Relaxed structures from a DFT study of these cases:
- a 2-atom Co cluster on bare rutile TiO2(110)
- a single Co adatom on bare rutile TiO2(110)
- a 3-atom Co cluster on bare rutile TiO2(110)
- a 4-atom Co cluster on bare rutile TiO2(110)
- a 5-atom Co cluster on bare rutile TiO2(110)
- a 6-atom Co cluster on bare rutile TiO2(110)

They can include metastable forms and reference structures, such as a clean host or a free molecule. Learned potentials proposed many of the starting structures, and made any amorphous part.

A slab (Co3H12O78Ti36, net moment 5.5 μB), relaxed in r2SCAN+rVV10 with the first 54 atoms held:
129
Lattice="10.9719 0 0 3.3121 10.4601 0 0 0 28.6" pbc="T T F"
H 0.693 0.504 2
H 3.074 2.247 2
H 5.455 3.991 2
H 7.836 5.734 2
H 10.216 7.477 2
H 12.597 9.221 2
H 6.2 1.511 2.433
O 2.484 1.582 2.391
O 4.865 3.325 2.391
H 8.581 3.255 2.433
H 10.962 4.998 2.433
O 7.245 5.068 2.391
H 2.371 6.741 2.433
O 9.626 6.812 2.391
H 4.751 8.485 2.433
O 12.007 8.555 2.391
H 7.132 10.228 2.433
O 3.415 10.298 2.391
O 6.676 0.872 3.001
O 9.057 2.615 3.001
O 11.438 4.358 3.001
O 2.846 6.102 3.001
O 5.227 7.845 3.001
O 7.608 9.588 3.001
Ti 0 0 4.27
Ti 5.486 0 4.27
O 9.032 0.152 4.27
O 4.321 1.591 4.27
Ti 2.381 1.743 4.27
Ti 7.867 1.743 4.27
O 11.413 1.895 4.27
O 6.701 3.335 4.27
Ti 4.761 3.487 4.27
Ti 10.247 3.487 4.27
O 2.821 3.639 4.27
O 9.082 5.078 4.27
Ti 1.656 5.23 4.27
Ti 7.142 5.23 4.27
O 5.202 5.382 4.27
O 11.463 6.822 4.27
Ti 4.037 6.973 4.27
Ti 9.523 6.973 4.27
O 7.583 7.125 4.27
O 2.871 8.565 4.27
Ti 6.417 8.717 4.27
Ti 11.903 8.717 4.27
O 9.964 8.869 4.27
O 5.252 10.308 4.27
O 6.676 0.872 5.538
O 9.057 2.615 5.538
O 11.438 4.358 5.538
O 2.846 6.102 5.538
O 5.227 7.845 5.538
O 7.608 9.588 5.538
O 2.394 1.74 6.304
O 4.775 3.481 6.307
O 7.155 5.226 6.31
O 9.536 6.967 6.304
O 11.923 8.721 6.304
O 3.327 10.45 6.297
Ti 3.578 2.583 7.446
Ti 10.746 7.855 7.44
Ti 1.184 0.84 7.494
O 11.023 2.45 7.545
Ti 5.959 4.354 7.462
Ti 8.363 6.086 7.462
O 11.876 6.257 7.548
Ti 13.139 9.602 7.5
O 8.629 0.696 7.573
O 4.731 1.032 7.554
Ti 9.066 2.607 7.648
O 7.117 2.784 7.558
O 2.428 4.186 7.568
Ti 11.465 4.344 7.602
O 9.495 4.526 7.553
O 4.805 5.922 7.56
Ti 2.852 6.105 7.646
O 7.193 7.671 7.558
O 3.29 8.005 7.556
O 9.577 9.417 7.569
Ti 7.62 9.57 7.63
O 5.675 9.748 7.557
Ti 6.686 0.873 7.661
Ti 5.242 7.836 7.664
O 0.017 0.017 8.823
O 2.404 1.729 8.85
O 11.937 8.654 8.839
O 4.781 3.478 8.86
O 7.149 5.231 8.859
O 9.532 6.966 8.854
O 6.653 0.914 9.549
O 9.072 2.632 9.534
O 11.43 4.363 9.536
O 5.232 7.834 9.543
O 7.609 9.586 9.541
O 2.852 6.127 9.55
Ti 2.433 1.707 10.628
Ti 4.77 3.475 10.637
Ti 7.124 5.254 10.637
Ti 9.522 6.994 10.631
Ti 11.921 8.645 10.622
Ti 10.801 0.129 10.709
O 8.927 0.075 10.811
Ti 10.249 3.614 10.881
Ti 6.474 8.738 10.948
O 4.322 1.634 10.995
Ti 7.83 1.765 10.986
O 11.512 1.946 11.001
O 6.7 3.393 11.011
O 2.874 3.6 10.965
O 9.037 5.116 11.004
Ti 1.684 5.203 11.016
O 5.231 5.352 10.987
O 11.414 6.827 10.98
Ti 4.037 6.932 10.961
O 7.607 7.09 10.984
O 10.002 8.823 10.957
O 5.237 10.351 11.015
Ti 8.83 10.454 10.999
O 2.841 8.63 11.062
O 6.701 0.872 12.087
O 9.187 2.486 12.091
O 11.433 4.353 12.073
O 2.857 6.109 12.082
O 5.208 7.891 12.113
O 7.62 9.586 12.071
Co 4.142 9.478 12.566
Co 10.669 1.425 12.79
Co 14.13 10.357 14.395

A slab (Co3H12O78Ti36, net moment 0.2 μB), relaxed in r2SCAN+rVV10 with the first 54 atoms held:
129
Lattice="10.9719 0 0 3.3121 10.4601 0 0 0 28.6" pbc="T T F"
H 0.693 0.504 2
H 3.074 2.247 2
H 5.455 3.991 2
H 7.836 5.734 2
H 10.216 7.477 2
H 12.597 9.221 2
H 6.2 1.511 2.433
O 2.484 1.582 2.391
O 4.865 3.325 2.391
H 8.581 3.255 2.433
H 10.962 4.998 2.433
O 7.245 5.068 2.391
H 2.371 6.741 2.433
O 9.626 6.812 2.391
H 4.751 8.485 2.433
O 12.007 8.555 2.391
H 7.132 10.228 2.433
O 3.415 10.298 2.391
O 6.676 0.872 3.001
O 9.057 2.615 3.001
O 11.438 4.358 3.001
O 2.846 6.102 3.001
O 5.227 7.845 3.001
O 7.608 9.588 3.001
Ti 0 0 4.27
Ti 5.486 0 4.27
O 9.032 0.152 4.27
O 4.321 1.591 4.27
Ti 2.381 1.743 4.27
Ti 7.867 1.743 4.27
O 11.413 1.895 4.27
O 6.701 3.335 4.27
Ti 4.761 3.487 4.27
Ti 10.247 3.487 4.27
O 2.821 3.639 4.27
O 9.082 5.078 4.27
Ti 1.656 5.23 4.27
Ti 7.142 5.23 4.27
O 5.202 5.382 4.27
O 11.463 6.822 4.27
Ti 4.037 6.973 4.27
Ti 9.523 6.973 4.27
O 7.583 7.125 4.27
O 2.871 8.565 4.27
Ti 6.417 8.717 4.27
Ti 11.903 8.717 4.27
O 9.964 8.869 4.27
O 5.252 10.308 4.27
O 6.676 0.872 5.538
O 9.057 2.615 5.538
O 11.438 4.358 5.538
O 2.846 6.102 5.538
O 5.227 7.845 5.538
O 7.608 9.588 5.538
O 2.428 1.681 6.302
O 4.808 3.45 6.317
O 7.181 5.21 6.335
O 9.524 6.966 6.313
O 11.935 8.726 6.28
O 3.332 10.397 6.265
Ti 1.207 0.719 7.396
O 11.038 2.432 7.432
Ti 3.648 2.51 7.408
O 11.881 6.243 7.445
Ti 10.721 7.942 7.378
O 2.426 4.175 7.465
Ti 11.431 4.337 7.454
Ti 5.979 4.362 7.492
Ti 2.899 6.129 7.538
Ti 8.371 6.088 7.503
O 8.652 0.7 7.614
O 4.747 1.009 7.603
O 7.138 2.769 7.62
O 9.535 4.508 7.608
O 4.793 5.91 7.572
O 7.205 7.657 7.597
O 3.294 7.984 7.635
O 9.577 9.419 7.567
Ti 13.118 9.587 7.601
O 5.688 9.717 7.605
Ti 6.715 0.873 7.695
Ti 9.036 2.612 7.669
Ti 5.264 7.802 7.719
Ti 7.632 9.537 7.68
O 0.055 0.093 8.934
O 2.351 1.842 8.945
O 4.702 3.501 8.904
O 7.163 5.219 8.879
O 9.627 6.905 8.919
O 11.899 8.58 8.927
Co 11.252 2.163 9.382
Co 2.71 3.921 9.414
Co 11.66 6.474 9.391
O 6.715 0.85 9.563
O 9.217 2.591 9.612
O 2.756 6.006 9.631
O 5.236 7.794 9.579
O 7.635 9.558 9.556
O 11.57 4.314 9.691
Ti 4.815 3.442 10.746
Ti 7.142 5.213 10.665
Ti 9.506 6.977 10.748
Ti 2.416 1.695 10.818
Ti 11.914 8.716 10.761
Ti 3.345 10.413 10.774
O 9.078 0.093 11.03
O 4.328 1.591 10.995
O 6.721 3.342 10.952
O 5.252 5.321 11.033
O 7.609 7.07 10.984
O 2.866 8.56 11.012
Ti 6.45 8.694 11.026
O 9.999 8.816 11.004
O 5.258 10.309 11.008
Ti 8.801 10.421 11.014
Ti 7.854 1.684 11.053
O 9.051 5.099 11.09
Ti 4.085 6.96 11.09
O 11.456 1.831 11.319
Ti 10.17 3.521 11.309
O 11.442 6.843 11.323
O 2.887 3.57 11.363
Ti 1.679 5.205 11.459
O 6.684 0.842 12.11
O 5.257 7.834 12.127
O 7.629 9.56 12.102
O 8.977 2.584 12.226
O 2.945 6.14 12.296
O 11.38 4.35 12.407

A slab (Co3H12O78Ti36, net moment 4 μB), relaxed in r2SCAN+rVV10 with the first 54 atoms held:
129
Lattice="10.9719 0 0 3.3121 10.4601 0 0 0 28.6" pbc="T T F"
H 0.693 0.504 2
H 3.074 2.247 2
H 5.455 3.991 2
H 7.836 5.734 2
H 10.216 7.477 2
H 12.597 9.221 2
H 6.2 1.511 2.433
O 2.484 1.582 2.391
O 4.865 3.325 2.391
H 8.581 3.255 2.433
H 10.962 4.998 2.433
O 7.245 5.068 2.391
H 2.371 6.741 2.433
O 9.626 6.812 2.391
H 4.751 8.485 2.433
O 12.007 8.555 2.391
H 7.132 10.228 2.433
O 3.415 10.298 2.391
O 6.676 0.872 3.001
O 9.057 2.615 3.001
O 11.438 4.358 3.001
O 2.846 6.102 3.001
O 5.227 7.845 3.001
O 7.608 9.588 3.001
Ti 0 0 4.27
Ti 5.486 0 4.27
O 9.032 0.152 4.27
O 4.321 1.591 4.27
Ti 2.381 1.743 4.27
Ti 7.867 1.743 4.27
O 11.413 1.895 4.27
O 6.701 3.335 4.27
Ti 4.761 3.487 4.27
Ti 10.247 3.487 4.27
O 2.821 3.639 4.27
O 9.082 5.078 4.27
Ti 1.656 5.23 4.27
Ti 7.142 5.23 4.27
O 5.202 5.382 4.27
O 11.463 6.822 4.27
Ti 4.037 6.973 4.27
Ti 9.523 6.973 4.27
O 7.583 7.125 4.27
O 2.871 8.565 4.27
Ti 6.417 8.717 4.27
Ti 11.903 8.717 4.27
O 9.964 8.869 4.27
O 5.252 10.308 4.27
O 6.676 0.872 5.538
O 9.057 2.615 5.538
O 11.438 4.358 5.538
O 2.846 6.102 5.538
O 5.227 7.845 5.538
O 7.608 9.588 5.538
O 2.418 1.648 6.307
O 4.847 3.4 6.296
O 7.214 5.131 6.296
O 9.617 6.919 6.306
O 11.94 8.664 6.322
O 3.364 10.421 6.321
Ti 3.646 2.484 7.386
O 2.461 4.154 7.403
Ti 6.054 4.234 7.43
O 4.835 5.894 7.436
Ti 8.45 6.002 7.385
O 7.209 7.63 7.402
O 8.662 0.666 7.547
Ti 1.2 0.841 7.518
Ti 10.753 7.838 7.518
Ti 13.122 9.565 7.464
O 4.77 0.981 7.613
O 11.057 2.422 7.561
O 7.152 2.729 7.63
Ti 11.465 4.328 7.628
O 9.537 4.472 7.614
Ti 2.846 6.106 7.553
O 11.915 6.231 7.625
Ti 5.231 7.852 7.553
O 3.317 7.966 7.616
O 9.578 9.373 7.559
Ti 7.636 9.559 7.627
O 5.688 9.705 7.624
Ti 6.738 0.794 7.688
Ti 9.121 2.538 7.688
O 2.416 1.772 8.889
O 4.739 3.508 8.915
O 7.138 5.265 8.915
O 9.496 6.956 8.888
O 11.933 8.695 8.874
O 3.335 10.433 8.874
Co 2.64 3.804 9.344
Co 7.493 7.356 9.343
Co 5.082 5.56 9.377
O 6.734 0.782 9.565
O 9.134 2.539 9.565
O 11.604 4.279 9.593
O 3.009 5.901 9.605
O 5.384 7.64 9.605
O 7.645 9.414 9.591
Ti 2.44 1.676 10.743
Ti 9.575 6.901 10.743
Ti 11.935 8.685 10.665
Ti 3.339 10.425 10.665
Ti 4.83 3.399 10.807
Ti 7.21 5.142 10.807
O 9.106 0.056 11.024
O 4.349 1.538 10.965
Ti 7.92 1.668 11.026
O 11.485 1.798 11.036
O 6.739 3.289 10.997
Ti 10.278 3.385 11.045
O 9.13 5.039 10.964
O 11.497 6.813 11.005
O 2.892 8.543 10.979
O 10.04 8.774 11.036
O 5.255 10.277 11.006
Ti 8.883 10.398 11.045
Ti 12.588 5.219 11.24
Ti 6.437 8.749 11.239
O 2.894 3.535 11.293
O 5.278 5.284 11.324
Ti 4.026 6.985 11.273
O 7.666 7.028 11.292
O 6.728 0.816 12.113
O 9.097 2.551 12.114
O 11.402 4.314 12.198
O 7.663 9.609 12.195
O 2.817 6.129 12.283
O 5.212 7.882 12.282

A slab (Co3H12O78Ti36, net moment 0.2 μB), relaxed in PBEsol with the first 54 atoms held:
129
Lattice="10.9719 0 0 3.3121 10.4601 0 0 0 28.6" pbc="T T F"
H 0.693 0.504 2
H 3.074 2.247 2
H 5.455 3.991 2
H 7.836 5.734 2
H 10.216 7.477 2
H 12.597 9.221 2
H 6.2 1.511 2.433
O 2.484 1.582 2.391
O 4.865 3.325 2.391
H 8.581 3.255 2.433
H 10.962 4.998 2.433
O 7.245 5.068 2.391
H 2.371 6.741 2.433
O 9.626 6.812 2.391
H 4.751 8.485 2.433
O 12.007 8.555 2.391
H 7.132 10.228 2.433
O 3.415 10.298 2.391
O 6.676 0.872 3.001
O 9.057 2.615 3.001
O 11.438 4.358 3.001
O 2.846 6.102 3.001
O 5.227 7.845 3.001
O 7.608 9.588 3.001
Ti 0 0 4.27
Ti 5.486 0 4.27
O 9.032 0.152 4.27
O 4.321 1.591 4.27
Ti 2.381 1.743 4.27
Ti 7.867 1.743 4.27
O 11.413 1.895 4.27
O 6.701 3.335 4.27
Ti 4.761 3.487 4.27
Ti 10.247 3.487 4.27
O 2.821 3.639 4.27
O 9.082 5.078 4.27
Ti 1.656 5.23 4.27
Ti 7.142 5.23 4.27
O 5.202 5.382 4.27
O 11.463 6.822 4.27
Ti 4.037 6.973 4.27
Ti 9.523 6.973 4.27
O 7.583 7.125 4.27
O 2.871 8.565 4.27
Ti 6.417 8.717 4.27
Ti 11.903 8.717 4.27
O 9.964 8.869 4.27
O 5.252 10.308 4.27
O 6.676 0.872 5.538
O 9.057 2.615 5.538
O 11.438 4.358 5.538
O 2.846 6.102 5.538
O 5.227 7.845 5.538
O 7.608 9.588 5.538
O 2.443 1.685 6.298
O 4.823 3.459 6.317
O 7.175 5.211 6.339
O 9.512 6.957 6.313
O 11.944 8.748 6.316
O 3.322 10.373 6.313
Ti 1.248 0.753 7.385
O 11.04 2.428 7.424
Ti 3.664 2.527 7.414
Ti 10.685 7.915 7.384
O 2.431 4.171 7.467
Ti 11.427 4.336 7.476
Ti 5.978 4.368 7.498
Ti 2.898 6.126 7.537
Ti 8.36 6.077 7.514
O 11.881 6.248 7.453
O 8.653 0.697 7.601
O 4.751 1.011 7.602
O 7.137 2.773 7.621
O 9.529 4.508 7.604
O 4.795 5.909 7.574
O 7.206 7.654 7.6
O 3.292 7.984 7.633
O 9.578 9.419 7.557
Ti 13.105 9.578 7.557
O 5.689 9.716 7.597
Ti 6.711 0.874 7.689
Ti 9.037 2.604 7.653
Ti 5.262 7.809 7.719
Ti 7.631 9.538 7.668
O 0.029 0.084 8.898
O 2.339 1.82 8.907
O 4.697 3.514 8.895
O 7.162 5.221 8.879
O 9.641 6.92 8.895
O 11.926 8.603 8.898
Co 11.246 2.129 9.357
Co 2.698 3.911 9.406
Co 11.667 6.496 9.386
O 6.721 0.853 9.558
O 9.241 2.591 9.6
O 11.564 4.309 9.637
O 2.731 5.983 9.634
O 5.231 7.795 9.582
O 7.637 9.565 9.551
Ti 4.811 3.451 10.739
Ti 7.142 5.222 10.672
Ti 9.525 6.979 10.738
Ti 11.926 8.712 10.741
Ti 3.342 10.426 10.745
Ti 2.407 1.708 10.792
O 6.722 3.348 10.948
O 9.082 0.097 11.029
O 4.326 1.6 10.988
Ti 7.857 1.684 11.048
O 5.254 5.329 11.045
O 7.621 7.082 10.98
O 2.873 8.564 11.007
Ti 6.466 8.71 11.014
O 10.011 8.818 11.006
O 5.254 10.317 11.002
Ti 8.807 10.431 11.003
O 9.054 5.109 11.086
Ti 4.11 6.984 11.104
O 11.447 1.849 11.28
Ti 10.169 3.527 11.281
O 2.885 3.58 11.342
O 11.457 6.84 11.298
Ti 1.708 5.22 11.437
O 6.684 0.849 12.104
O 5.274 7.849 12.133
O 7.636 9.572 12.095
O 8.981 2.594 12.209
O 2.954 6.151 12.298
O 11.392 4.356 12.361

A slab (Co3H12O78Ti36, net moment 0.1 μB), relaxed in rev-vdW-DF2 with the first 54 atoms held:
129
Lattice="10.9719 0 0 3.3121 10.4601 0 0 0 28.6" pbc="T T F"
H 0.693 0.504 2
H 3.074 2.247 2
H 5.455 3.991 2
H 7.836 5.734 2
H 10.216 7.477 2
H 12.597 9.221 2
H 6.2 1.511 2.433
O 2.484 1.582 2.391
O 4.865 3.325 2.391
H 8.581 3.255 2.433
H 10.962 4.998 2.433
O 7.245 5.068 2.391
H 2.371 6.741 2.433
O 9.626 6.812 2.391
H 4.751 8.485 2.433
O 12.007 8.555 2.391
H 7.132 10.228 2.433
O 3.415 10.298 2.391
O 6.676 0.872 3.001
O 9.057 2.615 3.001
O 11.438 4.358 3.001
O 2.846 6.102 3.001
O 5.227 7.845 3.001
O 7.608 9.588 3.001
Ti 0 0 4.27
Ti 5.486 0 4.27
O 9.032 0.152 4.27
O 4.321 1.591 4.27
Ti 2.381 1.743 4.27
Ti 7.867 1.743 4.27
O 11.413 1.895 4.27
O 6.701 3.335 4.27
Ti 4.761 3.487 4.27
Ti 10.247 3.487 4.27
O 2.821 3.639 4.27
O 9.082 5.078 4.27
Ti 1.656 5.23 4.27
Ti 7.142 5.23 4.27
O 5.202 5.382 4.27
O 11.463 6.822 4.27
Ti 4.037 6.973 4.27
Ti 9.523 6.973 4.27
O 7.583 7.125 4.27
O 2.871 8.565 4.27
Ti 6.417 8.717 4.27
Ti 11.903 8.717 4.27
O 9.964 8.869 4.27
O 5.252 10.308 4.27
O 6.676 0.872 5.538
O 9.057 2.615 5.538
O 11.438 4.358 5.538
O 2.846 6.102 5.538
O 5.227 7.845 5.538
O 7.608 9.588 5.538
O 2.438 1.689 6.313
O 4.814 3.46 6.332
O 9.517 6.957 6.327
O 11.942 8.743 6.325
O 3.323 10.381 6.32
O 7.178 5.21 6.352
Ti 1.24 0.753 7.416
Ti 3.657 2.528 7.441
Ti 10.691 7.915 7.411
O 11.039 2.43 7.454
O 2.423 4.171 7.502
Ti 11.427 4.341 7.461
Ti 5.981 4.363 7.52
Ti 8.361 6.082 7.537
O 11.881 6.25 7.477
O 8.654 0.7 7.628
O 4.749 1.013 7.632
O 7.134 2.774 7.647
O 9.532 4.512 7.636
O 4.798 5.91 7.598
Ti 2.902 6.129 7.559
O 7.206 7.655 7.629
O 9.578 9.419 7.588
Ti 13.105 9.58 7.581
O 5.687 9.718 7.628
Ti 6.711 0.872 7.736
Ti 9.038 2.607 7.707
O 3.292 7.989 7.656
Ti 7.63 9.542 7.716
Ti 5.264 7.809 7.769
O 0.029 0.076 8.939
O 4.705 3.51 8.935
O 7.163 5.219 8.916
O 9.635 6.919 8.937
O 11.926 8.612 8.937
O 2.342 1.813 8.954
Co 11.234 2.146 9.409
Co 11.677 6.48 9.434
Co 2.701 3.928 9.461
O 6.723 0.851 9.607
O 5.232 7.795 9.63
O 7.636 9.563 9.6
O 9.219 2.591 9.652
O 11.564 4.314 9.74
O 2.754 6.001 9.68
Ti 7.147 5.218 10.716
Ti 2.413 1.703 10.848
Ti 4.813 3.45 10.791
Ti 9.522 6.977 10.788
Ti 11.925 8.714 10.79
Ti 3.343 10.421 10.796
O 4.33 1.595 11.04
O 6.726 3.342 11.003
O 7.617 7.08 11.034
O 9.082 0.099 11.086
Ti 7.86 1.688 11.12
O 9.059 5.102 11.145
O 5.254 5.329 11.098
O 2.874 8.558 11.06
Ti 6.459 8.702 11.088
O 10.007 8.82 11.055
O 5.256 10.312 11.056
Ti 8.808 10.426 11.072
Ti 4.096 6.971 11.167
O 11.449 1.849 11.346
Ti 10.183 3.527 11.375
O 2.885 3.579 11.411
O 11.455 6.838 11.364
Ti 1.69 5.21 11.532
O 6.684 0.846 12.182
O 5.268 7.843 12.207
O 7.635 9.568 12.174
O 8.983 2.588 12.297
O 2.951 6.148 12.383
O 11.386 4.355 12.489

A slab (Co3H12O78Ti36, net moment 5.2 μB), relaxed in PBEsol with the first 54 atoms held:
129
Lattice="10.9719 0 0 3.3121 10.4601 0 0 0 28.6" pbc="T T F"
H 0.693 0.504 2
H 3.074 2.247 2
H 5.455 3.991 2
H 7.836 5.734 2
H 10.216 7.477 2
H 12.597 9.221 2
H 6.2 1.511 2.433
O 2.484 1.582 2.391
O 4.865 3.325 2.391
H 8.581 3.255 2.433
H 10.962 4.998 2.433
O 7.245 5.068 2.391
H 2.371 6.741 2.433
O 9.626 6.812 2.391
H 4.751 8.485 2.433
O 12.007 8.555 2.391
H 7.132 10.228 2.433
O 3.415 10.298 2.391
O 6.676 0.872 3.001
O 9.057 2.615 3.001
O 11.438 4.358 3.001
O 2.846 6.102 3.001
O 5.227 7.845 3.001
O 7.608 9.588 3.001
Ti 0 0 4.27
Ti 5.486 0 4.27
O 9.032 0.152 4.27
O 4.321 1.591 4.27
Ti 2.381 1.743 4.27
Ti 7.867 1.743 4.27
O 11.413 1.895 4.27
O 6.701 3.335 4.27
Ti 4.761 3.487 4.27
Ti 10.247 3.487 4.27
O 2.821 3.639 4.27
O 9.082 5.078 4.27
Ti 1.656 5.23 4.27
Ti 7.142 5.23 4.27
O 5.202 5.382 4.27
O 11.463 6.822 4.27
Ti 4.037 6.973 4.27
Ti 9.523 6.973 4.27
O 7.583 7.125 4.27
O 2.871 8.565 4.27
Ti 6.417 8.717 4.27
Ti 11.903 8.717 4.27
O 9.964 8.869 4.27
O 5.252 10.308 4.27
O 6.676 0.872 5.538
O 9.057 2.615 5.538
O 11.438 4.358 5.538
O 2.846 6.102 5.538
O 5.227 7.845 5.538
O 7.608 9.588 5.538
O 2.427 1.753 6.325
O 4.758 3.459 6.329
O 7.147 5.206 6.308
O 9.543 6.958 6.308
O 11.927 8.704 6.309
O 3.349 10.459 6.306
Ti 8.308 6.081 7.435
Ti 13.138 9.619 7.439
O 8.65 0.7 7.527
Ti 1.27 0.921 7.484
Ti 5.898 4.31 7.498
O 9.492 4.509 7.544
O 11.878 6.263 7.537
O 7.184 7.662 7.531
Ti 10.716 7.86 7.461
O 3.299 8.009 7.541
O 9.577 9.406 7.522
Ti 6.691 0.882 7.58
O 4.753 1.011 7.593
O 11.016 2.454 7.556
Ti 3.577 2.637 7.647
O 7.13 2.759 7.569
O 2.418 4.199 7.583
Ti 11.423 4.362 7.58
O 4.799 5.937 7.556
Ti 2.855 6.123 7.577
Ti 7.602 9.582 7.582
O 5.682 9.735 7.569
Ti 9.074 2.605 7.721
Ti 5.239 7.833 7.722
O 3.308 10.441 8.848
O 2.362 1.712 8.859
O 4.812 3.507 8.863
O 7.177 5.239 8.851
O 9.535 6.966 8.853
O 11.919 8.712 8.853
O 6.784 0.803 9.494
O 11.364 4.394 9.503
O 2.84 6.192 9.498
O 7.648 9.474 9.498
O 9.073 2.596 9.573
O 5.242 7.83 9.573
O 4.344 1.583 10.635
O 2.843 3.632 10.634
Ti 7.165 5.223 10.631
Ti 9.518 6.947 10.633
Ti 11.942 8.722 10.633
Ti 3.329 10.449 10.63
Ti 12.568 5.329 10.666
Ti 8.898 10.341 10.669
Ti 2.391 1.726 10.802
Ti 4.797 3.489 10.85
O 9.048 0.089 11.021
Ti 7.886 1.736 11.037
O 11.411 1.815 10.959
O 6.74 3.391 10.955
Ti 10.283 3.473 11.046
O 9.101 5.116 11.017
O 5.291 5.37 10.962
O 11.445 6.856 10.998
Ti 4.056 6.959 11.039
O 7.648 7.101 11.021
O 2.84 8.567 11.017
Ti 6.435 8.719 11.045
O 10.014 8.81 11.003
O 5.199 10.298 10.951
O 6.514 0.962 12.033
O 11.642 4.23 12.045
O 2.906 5.887 12.036
O 7.57 9.789 12.042
O 9.074 2.606 12.109
O 5.244 7.835 12.109
Co 4.606 1.259 12.501
Co 2.613 3.975 12.498
Co 4.023 2.919 13.684

A slab (Co3H12O78Ti36, net moment 5.9 μB), relaxed in rev-vdW-DF2 with the first 54 atoms held:
129
Lattice="10.9719 0 0 3.3121 10.4601 0 0 0 28.6" pbc="T T F"
H 0.693 0.504 2
H 3.074 2.247 2
H 5.455 3.991 2
H 7.836 5.734 2
H 10.216 7.477 2
H 12.597 9.221 2
H 6.2 1.511 2.433
O 2.484 1.582 2.391
O 4.865 3.325 2.391
H 8.581 3.255 2.433
H 10.962 4.998 2.433
O 7.245 5.068 2.391
H 2.371 6.741 2.433
O 9.626 6.812 2.391
H 4.751 8.485 2.433
O 12.007 8.555 2.391
H 7.132 10.228 2.433
O 3.415 10.298 2.391
O 6.676 0.872 3.001
O 9.057 2.615 3.001
O 11.438 4.358 3.001
O 2.846 6.102 3.001
O 5.227 7.845 3.001
O 7.608 9.588 3.001
Ti 0 0 4.27
Ti 5.486 0 4.27
O 9.032 0.152 4.27
O 4.321 1.591 4.27
Ti 2.381 1.743 4.27
Ti 7.867 1.743 4.27
O 11.413 1.895 4.27
O 6.701 3.335 4.27
Ti 4.761 3.487 4.27
Ti 10.247 3.487 4.27
O 2.821 3.639 4.27
O 9.082 5.078 4.27
Ti 1.656 5.23 4.27
Ti 7.142 5.23 4.27
O 5.202 5.382 4.27
O 11.463 6.822 4.27
Ti 4.037 6.973 4.27
Ti 9.523 6.973 4.27
O 7.583 7.125 4.27
O 2.871 8.565 4.27
Ti 6.417 8.717 4.27
Ti 11.903 8.717 4.27
O 9.964 8.869 4.27
O 5.252 10.308 4.27
O 6.676 0.872 5.538
O 9.057 2.615 5.538
O 11.438 4.358 5.538
O 2.846 6.102 5.538
O 5.227 7.845 5.538
O 7.608 9.588 5.538
O 2.407 1.734 6.328
O 4.779 3.471 6.33
O 7.158 5.212 6.327
O 9.544 6.959 6.325
O 11.925 8.703 6.326
O 3.338 10.449 6.325
Ti 1.228 0.872 7.495
Ti 3.594 2.604 7.538
Ti 5.955 4.335 7.503
Ti 8.344 6.083 7.482
Ti 10.734 7.833 7.495
Ti 13.123 9.584 7.483
O 8.645 0.695 7.57
Ti 6.706 0.863 7.585
O 4.745 1.022 7.596
O 11.024 2.442 7.589
O 7.122 2.765 7.605
O 2.428 4.186 7.582
Ti 11.441 4.34 7.591
O 9.499 4.513 7.587
O 4.807 5.925 7.59
Ti 2.871 6.1 7.586
O 11.88 6.261 7.571
O 7.191 7.665 7.571
O 3.294 8.004 7.586
O 9.577 9.407 7.555
Ti 7.617 9.563 7.59
O 5.678 9.743 7.604
Ti 9.073 2.603 7.788
Ti 5.243 7.833 7.788
O 2.383 1.728 8.887
O 4.787 3.488 8.894
O 7.171 5.235 8.895
O 9.537 6.967 8.898
O 11.917 8.71 8.898
O 3.312 10.444 8.893
O 6.75 0.818 9.562
O 9.078 2.597 9.633
O 11.405 4.377 9.565
O 2.849 6.146 9.562
O 5.248 7.828 9.633
O 7.647 9.509 9.564
Ti 2.372 1.711 10.716
Ti 4.804 3.493 10.73
Ti 7.172 5.227 10.689
Ti 12.579 5.314 10.719
Ti 9.523 6.949 10.693
Ti 11.938 8.718 10.693
Ti 3.318 10.44 10.688
Ti 8.889 10.354 10.721
O 4.332 1.585 10.841
O 2.845 3.614 10.852
O 11.427 1.826 11.015
O 6.726 3.376 11.006
O 5.276 5.357 11.015
O 5.217 10.306 11.004
O 9.049 0.094 11.077
Ti 7.868 1.733 11.133
Ti 10.284 3.473 11.137
O 9.104 5.108 11.07
O 11.454 6.845 11.057
Ti 4.053 6.945 11.134
O 7.645 7.101 11.079
O 2.848 8.562 11.068
Ti 6.441 8.723 11.136
O 10.012 8.815 11.065
O 6.531 0.952 12.146
O 2.903 5.908 12.147
O 9.074 2.603 12.205
O 11.617 4.252 12.153
O 5.245 7.834 12.205
O 7.585 9.762 12.151
Co 4.627 1.188 12.774
Co 2.546 4.028 12.782
Co 3.741 2.717 13.998
